Computed values

When an In atom (neighbours O at 2.05, 2.07, 2.25, 2.41 and 2.53 Å; nearest metal In at 3.34 Å; 1.97 Å from the defect) at an O vacancy (charge +1; the missing O was bonded to 2 In and 1 Ga; nearest metals In at 1.9 Å, In at 2.0 Å, Ga at 2.6 Å, Ga at 2.7 Å and In at 3.5 Å) in amorphous InGaZnO₄ is calculated with LAK on r²SCAN geometries (remark: not checked against measurements; a learned potential made the glass; the isotropic part lacks core polarization), the ¹¹⁵In isotropic hyperfine coupling constant is 1620 MHz, the ¹¹⁵In A-tensor principal value (smallest by absolute value) is 1559 MHz, the ¹¹⁵In A-tensor principal value (middle by absolute value) is 1562 MHz and the principal ¹¹⁵In hyperfine coupling constant of greatest magnitude is 1740 MHz.
We ran HSE06 on r²SCAN geometries on an In atom (neighbours O at 2.10, 2.12, 2.15, 2.30 and 2.44 Å; nearest metal Ga at 3.16 Å; 4.57 Å from the defect) at an O vacancy (charge +1; the missing O was bonded to 1 In, 1 Ga and 1 Zn; nearest metals Ga at 1.7 Å, In at 1.9 Å, Zn at 2.0 Å, Ga at 3.2 Å and Zn at 3.5 Å) in In-Ga-Zn oxide (amorphous, 2:1:1 metal atomic ratio) (remark: not checked against measurements; a learned potential made the glass; this method's Ga and In couplings were 30 to 70% too small in two measured radicals; the isotropic part lacks core polarization; this form is never the stable one in HSE06) and found that its ¹¹⁵In isotropic hyperfine coupling constant is 136 MHz, its ¹¹⁵In A-tensor principal value (smallest by absolute value) is 130 MHz, its ¹¹⁵In A-tensor principal value (middle by absolute value) is 130 MHz and its principal ¹¹⁵In hyperfine coupling constant of greatest magnitude is 149 MHz.
We ran HSE06 on r²SCAN geometries on an In atom (neighbours O at 2.03, 2.05, 2.06, 2.17 and 2.37 Å; nearest metal Zn at 3.23 Å; 3.92 Å from the defect) at an O vacancy (charge +1; the missing O was bonded to 1 In, 1 Ga and 2 Zn; nearest metals Zn at 2.2 Å, Ga at 2.3 Å, In at 2.5 Å, Zn at 2.7 Å and Zn at 2.9 Å) in In-Ga-Zn oxide (amorphous, 1:1:2 metal atomic ratio) (remark: not checked against measurements; a learned potential made the glass; this method's Ga and In couplings were 30 to 70% too small in two measured radicals; the isotropic part lacks core polarization; this form is never the stable one in HSE06) and found that its ¹¹⁵In isotropic hyperfine coupling constant is 57.5 MHz, its ¹¹⁵In A-tensor principal value (smallest by absolute value) is 56.6 MHz, its ¹¹⁵In A-tensor principal value (middle by absolute value) is 56.9 MHz and its principal ¹¹⁵In hyperfine coupling constant of greatest magnitude is 59.0 MHz.
When an In atom (neighbours O at 2.13, 2.19, 2.20 and 2.37 Å; nearest metal Ga at 3.13 Å; 2.01 Å from the defect) with the most spin in its sphere at an O vacancy (charge +1; the missing O was bonded to 2 In and 1 Ga; nearest metals In at 2.0 Å, Ga at 3.1 Å, In at 3.1 Å, Ga at 3.2 Å and Ga at 3.2 Å) in amorphous InGaO_x (In/Ga = 1/1) is calculated with HSE06 on r²SCAN geometries (remark: not checked against measurements; a learned potential made the glass; this method's Ga and In couplings were 30 to 70% too small in two measured radicals; the isotropic part lacks core polarization; this form is never the stable one in HSE06), the ¹¹⁵In isotropic hyperfine coupling constant is 7983 MHz, the ¹¹⁵In A-tensor principal value (smallest by absolute value) is 7882 MHz, the ¹¹⁵In A-tensor principal value (middle by absolute value) is 7892 MHz and the principal ¹¹⁵In hyperfine coupling constant of greatest magnitude is 8174 MHz.
We ran LAK on r²SCAN geometries on an In atom (neighbours O at 2.09, 2.18, 2.22, 2.22, 2.22 and 2.41 Å; nearest metal Ga at 3.26 Å; 6.27 Å from the defect) at an O vacancy holding one H (charge 0; as H on metal; the missing O was bonded to 1 In, 1 Ga and 1 Zn; nearest metals Zn at 1.9 Å, Ga at 1.9 Å, In at 2.2 Å, Ga at 3.3 Å and Ga at 3.8 Å) in amorphous In-Ga-Zn oxide (In:Ga:Zn = 3:2:1) (remark: not checked against measurements; a learned potential made the glass; the isotropic part lacks core polarization; this form is never the stable one in HSE06) and found that its ¹¹⁵In isotropic hyperfine coupling constant is 89.0 MHz, its ¹¹⁵In A-tensor principal value (smallest by absolute value) is 86.0 MHz, its ¹¹⁵In A-tensor principal value (middle by absolute value) is 86.0 MHz and its principal ¹¹⁵In hyperfine coupling constant of greatest magnitude is 96.0 MHz.
When an In atom (neighbours O at 2.01, 2.06, 2.19, 2.20 and 2.40 Å; nearest metal In at 3.17 Å; 3.94 Å from the defect) at an O vacancy holding two H (charge +1; as one H on metal and a hydroxyl; the missing O was bonded to 2 In and 1 Ga; nearest metals Ga at 1.9 Å, In at 2.4 Å, In at 2.5 Å, Zn at 3.2 Å and Zn at 3.7 Å) in In-Ga-Zn oxide (amorphous, 5:1:6 metal atomic ratio) is calculated with r²SCAN (remark: not checked against measurements; a learned potential made the glass; this method's Ga and In couplings were 30 to 70% too small in two measured radicals; the isotropic part lacks core polarization; this form is never the stable one in HSE06), the ¹¹⁵In isotropic hyperfine coupling constant is 82.8 MHz, the ¹¹⁵In A-tensor principal value (smallest by absolute value) is 80.8 MHz, the ¹¹⁵In A-tensor principal value (middle by absolute value) is 81.5 MHz and the principal ¹¹⁵In hyperfine coupling constant of greatest magnitude is 86.2 MHz.
We ran r²SCAN on an In atom (neighbours O at 2.08, 2.10, 2.13, 2.15 and 2.26 Å; nearest metal Ga at 3.10 Å; 6.3 Å from the defect) at an O vacancy holding one H (charge 0; as H on metal; the missing O was bonded to 3 Ga; nearest metals Ga at 1.8 Å, Ga at 2.0 Å, Ga at 2.3 Å, In at 2.9 Å and Zn at 3.1 Å) in In-Ga-Zn oxide (amorphous, 1:4:1 metal atomic ratio) (remark: not checked against measurements; a learned potential made the glass; the structure isn't a minimum in HSE06; this method's Ga and In couplings were 30 to 70% too small in two measured radicals; the isotropic part lacks core polarization; this form is never the stable one in HSE06) and found that its ¹¹⁵In isotropic hyperfine coupling constant is 55.3 MHz, its ¹¹⁵In A-tensor principal value (smallest by absolute value) is 53.8 MHz, its ¹¹⁵In A-tensor principal value (middle by absolute value) is 54.0 MHz and its principal ¹¹⁵In hyperfine coupling constant of greatest magnitude is 58.1 MHz.
We ran HSE06 on r²SCAN geometries on an In atom (neighbours O at 2.11, 2.16, 2.17, 2.17, 2.22 and 2.35 Å; nearest metal Zn at 2.95 Å; 3.39 Å from the defect) at an O vacancy holding one H (charge 0; as H on metal; the missing O was bonded to 3 In and 1 Ga; nearest metals Ga at 1.6 Å, In at 2.3 Å, In at 2.5 Å, In at 3.6 Å and Ga at 3.8 Å) in In-Ga-Zn oxide (amorphous, 3:1:1 metal atomic ratio) (remark: not checked against measurements; a learned potential made the glass; it may ionize in a larger cell; this method's Ga and In couplings were 30 to 70% too small in two measured radicals; the isotropic part lacks core polarization; this form is never the stable one in HSE06) and found that its ¹¹⁵In isotropic hyperfine coupling constant is 99.0 MHz, its ¹¹⁵In A-tensor principal value (smallest by absolute value) is 94.0 MHz, its ¹¹⁵In A-tensor principal value (middle by absolute value) is 94.0 MHz and its principal ¹¹⁵In hyperfine coupling constant of greatest magnitude is 109 MHz.
We ran LAK on r²SCAN geometries on an In atom (neighbours O at 2.05, 2.09, 2.15, 2.22 and 2.23 Å; nearest metal In at 3.13 Å; 3.96 Å from the defect) at an O vacancy (charge +1; the missing O was bonded to 2 In and 1 Zn; nearest metals In at 1.6 Å, Zn at 2.1 Å, In at 2.5 Å, In at 2.6 Å and Zn at 2.7 Å) in amorphous InZnO_x (In/Zn = 5/1) (remark: not checked against measurements; a learned potential made the glass; it may ionize in a larger cell; the isotropic part lacks core polarization; this form is never the stable one in HSE06) and found that its ¹¹⁵In isotropic hyperfine coupling constant is 79.0 MHz, its ¹¹⁵In A-tensor principal value (smallest by absolute value) is 76.0 MHz, its ¹¹⁵In A-tensor principal value (middle by absolute value) is 77.0 MHz and its principal ¹¹⁵In hyperfine coupling constant of greatest magnitude is 84.0 MHz.
When an In atom (neighbours O at 2.05, 2.10, 2.13, 2.16, 2.28 and 2.51 Å; nearest metal Ga at 2.81 Å; 4.12 Å from the defect) at interstitial H (charge 0; as unbonded H; nearest metals Zn at 2.3 Å, Ga at 2.5 Å, Zn at 2.7 Å, Ga at 2.7 Å and In at 2.7 Å) in In-Ga-Zn oxide (amorphous, 1:2:1 metal atomic ratio) is calculated with LAK on r²SCAN geometries (remark: a learned potential made the glass; the isotropic part lacks core polarization; this form is never the stable one in HSE06), the ¹¹⁵In isotropic hyperfine coupling constant is 135 MHz, the ¹¹⁵In A-tensor principal value (smallest by absolute value) is 125 MHz, the ¹¹⁵In A-tensor principal value (middle by absolute value) is 126 MHz and the principal ¹¹⁵In hyperfine coupling constant of greatest magnitude is 154 MHz.
When an In atom (neighbours O at 2.10, 2.15, 2.18, 2.18, 2.25 and 2.39 Å; nearest metal Ga at 3.07 Å; 4.1 Å from the defect) at an O vacancy holding one H (charge 0; as H on metal; the missing O was bonded to 1 In and 2 Ga; nearest metals In at 2.0 Å, Zn at 2.2 Å, In at 3.1 Å, Ga at 3.2 Å and Ga at 3.2 Å) in In-Ga-Zn oxide (amorphous, 2:3:1 metal atomic ratio) is calculated with HSE06 on r²SCAN geometries (remark: not checked against measurements; a learned potential made the glass; this method's Ga and In couplings were 30 to 70% too small in two measured radicals; the isotropic part lacks core polarization; this form is never the stable one in HSE06), the ¹¹⁵In isotropic hyperfine coupling constant is 218 MHz, the ¹¹⁵In A-tensor principal value (smallest by absolute value) is 212 MHz, the ¹¹⁵In A-tensor principal value (middle by absolute value) is 213 MHz and the principal ¹¹⁵In hyperfine coupling constant of greatest magnitude is 228 MHz.
When an In atom (neighbours O at 2.09, 2.12, 2.16, 2.24 and 2.27 Å; nearest metal Ga at 2.87 Å; 3.78 Å from the defect) at an O vacancy (charge +1; the missing O was bonded to 2 Ga and 1 Zn; nearest metals Ga at 1.7 Å, Ga at 1.7 Å, Zn at 2.0 Å, Zn at 3.1 Å and Zn at 3.5 Å) in In-Ga-Zn oxide (amorphous, 1:3:6 metal atomic ratio) is calculated with HSE06 on r²SCAN geometries (remark: not checked against measurements; a learned potential made the glass; this method's Ga and In couplings were 30 to 70% too small in two measured radicals; the isotropic part lacks core polarization; this form is never the stable one in HSE06), the ¹¹⁵In isotropic hyperfine coupling constant is 122 MHz, the ¹¹⁵In A-tensor principal value (smallest by absolute value) is 120 MHz, the ¹¹⁵In A-tensor principal value (middle by absolute value) is 120 MHz and the principal ¹¹⁵In hyperfine coupling constant of greatest magnitude is 128 MHz.
When an In atom (neighbours O at 2.15, 2.19, 2.21, 2.22, 2.36 and 2.40 Å; nearest metal In at 3.22 Å; 3.24 Å from the defect) at interstitial H (charge 0; as H on metal; nearest metals Zn at 1.7 Å, Zn at 1.9 Å, Zn at 2.5 Å, Zn at 3.1 Å and Zn at 3.1 Å) in amorphous In-Zn oxide (In:Zn = 1:1) is calculated with r²SCAN (remark: a learned potential made the glass; the structure isn't a minimum in HSE06; this method's Ga and In couplings were 30 to 70% too small in two measured radicals; the isotropic part lacks core polarization; this form is never the stable one in HSE06), the ¹¹⁵In isotropic hyperfine coupling constant is -20.4 MHz, the ¹¹⁵In A-tensor principal value (smallest by absolute value) is -19.9 MHz, the ¹¹⁵In A-tensor principal value (middle by absolute value) is -20.2 MHz and the principal ¹¹⁵In hyperfine coupling constant of greatest magnitude is -21.0 MHz.
We ran r²SCAN on an In atom (neighbours O at 2.11, 2.11 and 2.14 Å; nearest metal In at 3.16 Å; 1.76 Å from the defect) with the most spin in its sphere at an O vacancy (charge +1; the missing O was bonded to 1 In, 1 Ga and 2 Zn; nearest metals In at 1.8 Å, Zn at 2.2 Å, Zn at 2.6 Å, Ga at 3.0 Å and Ga at 3.6 Å) in In-Ga-Zn oxide (amorphous, 3:1:2 metal atomic ratio) (remark: not checked against measurements; a learned potential made the glass; this method's Ga and In couplings were 30 to 70% too small in two measured radicals; the isotropic part lacks core polarization; this form is never the stable one in HSE06) and found that its ¹¹⁵In isotropic hyperfine coupling constant is 4696 MHz, its ¹¹⁵In A-tensor principal value (smallest by absolute value) is 4608 MHz, its ¹¹⁵In A-tensor principal value (middle by absolute value) is 4611 MHz and its principal ¹¹⁵In hyperfine coupling constant of greatest magnitude is 4867 MHz.
We ran r²SCAN on an In atom (neighbours O at 2.11, 2.16, 2.18, 2.20, 2.24 and 2.28 Å; nearest metal Ga at 2.95 Å; 4.35 Å from the defect) at an O vacancy (charge +1; the missing O was bonded to 3 Ga; nearest metals Ga at 1.8 Å, Ga at 2.3 Å, Ga at 2.7 Å, Ga at 2.9 Å and Ga at 3.0 Å) in amorphous InGaO_x (In/Ga = 1/2) (remark: not checked against measurements; a learned potential made the glass; it may ionize in a larger cell; this method's Ga and In couplings were 30 to 70% too small in two measured radicals; the isotropic part lacks core polarization; this form is never the stable one in HSE06) and found that its ¹¹⁵In isotropic hyperfine coupling constant is 91.4 MHz, its ¹¹⁵In A-tensor principal value (smallest by absolute value) is 91.0 MHz, its ¹¹⁵In A-tensor principal value (middle by absolute value) is 91.1 MHz and its principal ¹¹⁵In hyperfine coupling constant of greatest magnitude is 92.0 MHz.
When an In atom (neighbours O at 2.09, 2.10, 2.17, 2.22, 2.23 and 2.62 Å; nearest metal Zn at 2.97 Å; 5.44 Å from the defect) at an O vacancy (charge +1; the missing O was bonded to 2 In and 2 Zn; nearest metals In at 1.8 Å, Zn at 2.3 Å, Zn at 2.6 Å, In at 2.6 Å and Zn at 3.3 Å) in amorphous InZnO_x (In/Zn = 2/1) is calculated with HSE06 on r²SCAN geometries (remark: not checked against measurements; a learned potential made the glass; it may ionize in a larger cell; this method's Ga and In couplings were 30 to 70% too small in two measured radicals; the isotropic part lacks core polarization; this form is never the stable one in HSE06), the ¹¹⁵In isotropic hyperfine coupling constant is 58.4 MHz, the ¹¹⁵In A-tensor principal value (smallest by absolute value) is 57.3 MHz, the ¹¹⁵In A-tensor principal value (middle by absolute value) is 57.4 MHz and the principal ¹¹⁵In hyperfine coupling constant of greatest magnitude is 60.3 MHz.